Calculated properties

At the DFT-PBEsol level, the (100) face of Pt$_{2}$La$_{2}$Ca (P4/mbm, tetragonal) (11.9 Å film) shows a DOS near E$_{F}$ (about ±0.2 eV) of 0.908 states/eV per atom. According to hybrid DFT (HSE06), the (0001) surface of Au3Ag (P63/mmc) (4.8 Å film) (remark: doubtful) has a DOS near E$_{F}$ (about ±0.2 eV) of 0.176 states/eV per atom. According to WC, SnInPt$_{2}$Ba (P2$_{1}$/m, monoclinic) has a DOS near E$_{F}$ (about ±0.2 eV) of 0.586 states/eV per atom. According to vdW-DF3-opt1, a film, in (110) orientation, of ZnYMgCa (about 10 Å thick) (remark: doubtful) has a DOS near E$_{F}$ (about ±0.2 eV) of 0.839 states/eV per atom. According to WC, Mg2Y2Cu (Ibam) has a DOS near E$_{F}$ (about ±0.2 eV) of 0.830 states/eV per atom. At the DFT-PBEsol level, the (110) face of Ru$_{3}$Ti$_{5}$ (P4/mmm, tetragonal) (10.8 Å film) shows a DOS near E$_{F}$ (about ±0.2 eV) of 0.729 states/eV per atom. At the DFT-PBEsol level, Heusler Ru$_{2}$TiSi shows a DOS near E$_{F}$ (about ±0.2 eV) of 0.034 states/eV per atom. According to MGGAC, the (10$\bar{1}$1) face of Pd$_{3}$Ir$_{2}$ (R$\bar{3}$m, rhombohedral) (9.4 Å film) has a DOS near E$_{F}$ (about ±0.2 eV) of 1.274 states/eV per atom. At the DFT (LDA) level, the (11$\bar{2}$0) face of Mn$_{2}$PbO$_{6}$ (P$\bar{3}$1m, trigonal) (7.4 Å film) (remark: not the ground state) shows a DOS near E$_{F}$ (about ±0.2 eV) of 0.350 states/eV per atom, a degree of spin polarisation around E$_{F}$ of -10.47 % and a largest on-site spin moment of 2.447 μB. At the DFT-PBEsol level, the (11-20) surface of FeCoPtNi (R3m) (5.2 Å film) shows a DOS near E$_{F}$ (about ±0.2 eV) of 1.194 states/eV per atom, a degree of spin polarisation around E$_{F}$ of -69.12 % and a largest on-site spin moment of 2.970 μB. At the DFT-PBEsol level, the (001) face of W$_{6}$Ta$_{5}$Hf (Immm, orthorhombic) (20.5 Å film) shows a DOS near E$_{F}$ (about ±0.2 eV) of 0.898 states/eV per atom. At the rev-vdW-DF2 level, a film, in (100) orientation, of NiRu$_{3}$Y$_{4}$ (about 7 Å thick ({110} on the underlying cubic axes), with Pt for the outermost Ni) shows a DOS near E$_{F}$ (about ±0.2 eV) of 0.996 states/eV per atom. At the r2SCAN+SOC level, RuGeSi (P4/nmm, tetragonal) shows a DOS near E$_{F}$ (about ±0.2 eV) of 0.266 states/eV per atom. According to DFT (r2SCAN), a film, in (110) orientation, of Au$_{4}$PdCa$_{5}$ (about 8 Å thick, with Cu for the outermost Au) has a DOS near E$_{F}$ (about ±0.2 eV) of 0.538 states/eV per atom. According to MS1, the (010) face of Ti$_{3}$ZrN$_{2}$ (Amm2, orthorhombic) (3.5 Å film) has a DOS near E$_{F}$ (about ±0.2 eV) of 0.775 states/eV per atom. At the r2SCAN+rVV10 level, the (010) face of Sc$_{7}$Y$_{3}$ (C2/m, monoclinic) (7.0 Å film) shows a DOS near E$_{F}$ (about ±0.2 eV) of 2.201 states/eV per atom. At the HISS level, the (100) surface of TaFePt2 (I4/mmm) (3.8 Å film) shows a DOS near E$_{F}$ (about ±0.2 eV) of 0.490 states/eV per atom and a largest on-site spin moment of 3.477 μB. At the hybrid DFT (HSE06) level, the (10$\bar{1}$0) face of AlZrMg (P$\bar{6}$2m, hexagonal) (20.4 Å film) shows a DOS near E$_{F}$ (about ±0.2 eV) of 0.576 states/eV per atom. According to optB88-vdW, a film, in (11$\bar{2}$0) orientation, of IrV$_{2}$C (about 7 Å thick (on the ordered crystal's own axes)) has a DOS near E$_{F}$ (about ±0.2 eV) of 0.900 states/eV per atom. According to DFT (r2SCAN), the (100) face of In$_{2}$Au$_{6}$Pd (C2/m, monoclinic) (8.9 Å film) (remark: doubtful) has a DOS near E$_{F}$ (about ±0.2 eV) of 0.265 states/eV per atom. At the HSEsol level, ZnW$_{2}$Ti$_{3}$ (P4/mmm, tetragonal) shows a DOS near E$_{F}$ (about ±0.2 eV) of 0.922 states/eV per atom. According to SCAN+rVV10, the (10$\bar{1}$0) face of AlCoHf (P$\bar{6}$2m, hexagonal) (5.9 Å film) (remark: doubtful) has a DOS near E$_{F}$ (about ±0.2 eV) of 0.860 states/eV per atom. At the DFT (r2SCAN) level, the (010) surface of Sc6GeS5 (C2/m) (16.5 Å film) shows a DOS near E$_{F}$ (about ±0.2 eV) of 0.495 states/eV per atom. At the DFT (r2SCAN) level, the (10$\bar{1}$0) face of ZrSc$_{2}$O (P6$_{3}$/mmc, hexagonal) (5.4 Å film) (remark: doubtful: the average over energy may be far from the value at the Fermi level itself, and can even change the other way) shows a DOS near E$_{F}$ (about ±0.2 eV) of 1.010 states/eV per atom. At the SOGGA level, a sheet of TaSn2PtSe8 (Pm) (2 layers) shows a DOS near E$_{F}$ (about ±0.2 eV) of 0.235 states/eV per atom. According to hybrid DFT (HSE06), a film, in (110) orientation, of ZnBa (about 11 Å thick) has a DOS near E$_{F}$ (about ±0.2 eV) of 0.620 states/eV per atom. At the DFT-PBEsol level, Sc4CN (C2/m) shows a DOS near E$_{F}$ (about ±0.2 eV) of 0.630 states/eV per atom, a Hill-averaged shear modulus G$_{H}$ of 58.82 GPa, a VRH Young's modulus of 146.8 GPa, a Poisson's ratio (Voigt–Reuss–Hill average) of 0.248, a longitudinal wave velocity of the polycrystalline aggregate of 7.080 km/s and a transverse wave speed c$_{T}$ in a polycrystalline solid of 4.099 km/s. At the DFT-PBEsol level, IrSc$_{3}$O (R$\bar{3}$c, rhombohedral) shows a DOS near E$_{F}$ (about ±0.2 eV) of 1.019 states/eV per atom, a Hill-averaged shear modulus G$_{H}$ of 51.22 GPa, a VRH Young's modulus of 136.4 GPa, an elastic stiffness c11 of 220.5 GPa, an elastic stiffness c12 of 103.8 GPa and an elastic stiffness c13 of 85.65 GPa. At the WC level, the (001) face of Au$_{2}$NiLa$_{2}$ (C2/m, monoclinic) (10.5 Å film) shows a DOS near E$_{F}$ (about ±0.2 eV) of 0.850 states/eV per atom. According to DFT (LDA), the (001) face of Pt$_{4}$Ru$_{5}$ (I4/mmm, tetragonal) (7.6 Å film) (remark: doubtful) has a DOS near E$_{F}$ (about ±0.2 eV) of 1.185 states/eV per atom. At the HSEsol level, the (110) face of In$_{5}$NiRh$_{4}$ (P4/mmm, tetragonal) (6.6 Å film) (remark: doubtful) shows a DOS near E$_{F}$ (about ±0.2 eV) of 0.355 states/eV per atom. At the DFT (r2SCAN) level, the (10$\bar{1}$0) face of In$_{3}$NiPd (P$\bar{3}$m1, trigonal) (3.8 Å film) (remark: doubtful) shows a DOS near E$_{F}$ (about ±0.2 eV) of 0.749 states/eV per atom.